Computed values

Crystal	Space group	System	Functional	Remark	Result
Ni3Si	Pm-3m	dissolved La, rich limits set by the pure elements or spontaneous vacancies, ignoring other compounds	optB86b-vdW on r²SCAN geometries	the same calculation in r2SCAN missed its lab check; this route is in doubt	equilibrium activation energy for diffusion by the Ni vacancy mechanism, relative to its most stable site (Ni-rich limit) 4.38 eV; equilibrium Ea for Ni-vacancy-assisted diffusion from the ground-state site, Si-rich 1.37 eV
Al3Ni2	P-3m1, trigonal	dissolved Na, rich limits set by the pure elements or spontaneous vacancies, ignoring other compounds	r²SCAN	this method missed its lab check; this route is in doubt	equilibrium activation energy for diffusion by the Ni vacancy mechanism, relative to its most stable site (Ni-rich limit) 5.61 eV; equilibrium Ea for Al-vacancy-assisted diffusion from the ground-state site, Ni-rich 2.92 eV; equilibrium Ea for Ni-vacancy-assisted diffusion from the ground-state site, Al-rich 1.88 eV; equilibrium activation energy for diffusion by the Al vacancy mechanism, relative to its most stable site (Al-rich limit) 4.51 eV